Simulation summary

formula, system, theory, remark, "activation energy of the reaction from the adsorbed state, from the local Arrhenius slope at 400 °C [eV]", "log10 of the forward prefactor in s⁻¹ at 400 °C, with the adsorbed state as the initial state", log10 of the forward rate constant from the adsorbed state (s⁻¹) at 400 °C, "lg(k_rev/s⁻¹), T = 400 °C", "Arrhenius activation energy of the gaseous product's desorption step, 400 °C [eV]", log10(ν_des / s⁻¹) of the gaseous product at 400 °C
methylated amorphous SiO2 with 2.8 × 10¹⁴ Si-CH3/cm² and 1.4 × 10¹⁴ OH/cm² (SiOCH model), "reaction O-H* + TiBr4 → O-TiBr3* + HBr at a full inhibitor layer of (dimethylamino)trimethylsilane (bound by SiMe3(NMe2) + H* → SiC3H9* + C2H7N; 0.7 per nm²), at a gas pressure of 10 Pa, in a 1.45 nm² simulation cell", transition-state theory on r²SCAN+rVV10, not checked against measurements; one patch of a glass that a learned potential made; the slab may have a lower form; with estimated vibrations, 0.89, 13.1, 6.4, 8.4, 0.29, 13.7